crystal & system & functional & remark & result \\
\hline
free pair of neutral bromine and hafnium atoms & hafnium projectile, bromine target at rest, energies in the laboratory system, classical scattering by the repulsive branch of the lowest state identified & scalar-relativistic r2SCAN & not checked against measurements & nuclear stopping cross-section S$_n$(E) at E = 323 eV 680 eV Å²; nuclear stopping cross-section S$_n$(E) at E = 970 eV 1290 eV Å²; nuclear stopping cross-section S$_n$(E) at E = 3234 eV 2390 eV Å²; nuclear stopping cross-section S$_n$(E) at E = 9701 eV 4020 eV Å² \\
free pair of neutral chromium and iridium atoms & iridium projectile, chromium target at rest, energies in the laboratory system, classical scattering by the repulsive branch of the lowest state identified & scalar-relativistic r2SCAN & not checked against measurements & nuclear stopping cross-section S$_n$(E) at E = 470 eV 628 eV Å²; nuclear stopping cross-section S$_n$(E) at E = 1409 eV 1250 eV Å²; nuclear stopping cross-section S$_n$(E) at E = 4697 eV 2440 eV Å²; nuclear stopping cross-section S$_n$(E) at E = 14090 eV 4020 eV Å² \\
free pair of neutral lithium and technetium atoms & lithium projectile, technetium target at rest, energies in the laboratory system, classical scattering by the repulsive branch of the lowest state identified & scalar-relativistic r2SCAN & not checked against measurements & nuclear stopping cross-section S$_n$(E) at E = 107 eV 25.5 eV Å²; nuclear stopping cross-section S$_n$(E) at E = 321 eV 40.3 eV Å²; nuclear stopping cross-section S$_n$(E) at E = 1071 eV 58.6 eV Å²; nuclear stopping cross-section S$_n$(E) at E = 3213 eV 67.4 eV Å² \\
free pair of neutral silicon and rhodium atoms & rhodium projectile, silicon target at rest, energies in the laboratory system, classical scattering by the repulsive branch of the lowest state identified & scalar-relativistic r2SCAN & not checked against measurements & nuclear stopping cross-section S$_n$(E) at E = 466 eV 561 eV Å²; nuclear stopping cross-section S$_n$(E) at E = 1399 eV 1060 eV Å²; nuclear stopping cross-section S$_n$(E) at E = 4664 eV 1780 eV Å²; nuclear stopping cross-section S$_n$(E) at E = 13992 eV 2570 eV Å² \\
free pair of neutral rhodium and lead atoms & lead projectile, rhodium target at rest, energies in the laboratory system, classical scattering by the repulsive branch of the lowest state identified & scalar-relativistic r2SCAN & not checked against measurements & nuclear stopping cross-section S$_n$(E) at E = 301 eV 761 eV Å²; nuclear stopping cross-section S$_n$(E) at E = 904 eV 1500 eV Å²; nuclear stopping cross-section S$_n$(E) at E = 3013 eV 2870 eV Å²; nuclear stopping cross-section S$_n$(E) at E = 9040 eV 4840 eV Å² \\
free pair of neutral rhodium and lanthanum atoms & lanthanum projectile, rhodium target at rest, energies in the laboratory system, classical scattering by the repulsive branch of the lowest state identified & scalar-relativistic r2SCAN & not checked against measurements & nuclear stopping cross-section S$_n$(E) at E = 235 eV 567 eV Å²; nuclear stopping cross-section S$_n$(E) at E = 705 eV 1170 eV Å²; nuclear stopping cross-section S$_n$(E) at E = 2350 eV 2280 eV Å²; nuclear stopping cross-section S$_n$(E) at E = 7050 eV 3740 eV Å² \\
free pair of neutral neon and sulfur atoms & sulfur projectile, neon target at rest, energies in the laboratory system, classical scattering by the repulsive branch of the lowest state identified & scalar-relativistic r2SCAN & not checked against measurements & nuclear stopping cross-section S$_n$(E) at E = 259 eV 272 eV Å²; nuclear stopping cross-section S$_n$(E) at E = 777 eV 476 eV Å²; nuclear stopping cross-section S$_n$(E) at E = 2589 eV 705 eV Å²; nuclear stopping cross-section S$_n$(E) at E = 7766 eV 838 eV Å² \\
free pair of neutral nitrogen and rubidium atoms & rubidium projectile, nitrogen target at rest, energies in the laboratory system, classical scattering by the repulsive branch of the lowest state identified & scalar-relativistic r2SCAN & not checked against measurements & nuclear stopping cross-section S$_n$(E) at E = 710 eV 442 eV Å²; nuclear stopping cross-section S$_n$(E) at E = 2131 eV 784 eV Å²; nuclear stopping cross-section S$_n$(E) at E = 7102 eV 1210 eV Å²; nuclear stopping cross-section S$_n$(E) at E = 21305 eV 1580 eV Å² \\